DFT results

crystal, system, theory, remark, quadrupole coupling C_Q of ⁶⁷Zn [MHz], field-gradient asymmetry η
amorphous In-Zn-O with In:Zn = 2:1, "Zn atom (bonded to 4 O; 3.05 Å from the defect) at an O vacancy (charge 0; the missing O was bonded to 3 In; nearest metals In at 1.9 Å, In at 2.0 Å, In at 2.5 Å, Zn at 3.0 Å and Zn at 3.1 Å)", r2SCAN, such values missed their lab check; a learned potential made the glass, -17.7, 0.79